- Cs3RbAg2F9 (P-3m1): HSE calculated electronic band gap 1.02 eV
- PaCu$_5$ (No. 216): HSE calculated electronic band gap 0.36 eV
- Cs$_2$TlCeSe$_4$ (No. 10): HSE calculated electronic band gap 0.66 eV
- Mn2IBr3 (P-3m1): HSE calculated electronic band gap 3.61 eV
- Ba$_2$GaSbN (No. 11): r2SCAN+rVV10 calculated electronic band gap 0.00 eV
- Ba$_3$Sn$_2$As$_4$ (No. 15): r2SCAN+rVV10 calculated electronic band gap 0.76 eV
- BOS (P1): HSE calculated electronic band gap 2.18 eV
- Ag3In(PO4)2 (C2/m): HSE calculated electronic band gap 2.98 eV
- InAlS$_2$ (No. 12): r2SCAN+rVV10 calculated electronic band gap 0.00 eV
- Ba$_2$NbO(PO$_4$)$_2$F (No. 4): HSE calculated electronic band gap 4.83 eV
- Mg2Pd4Au3 (C2/m): r²SCAN calculated electronic band gap 0.00 eV
- CaY15O24 (C2): HSE calculated electronic band gap 0.00 eV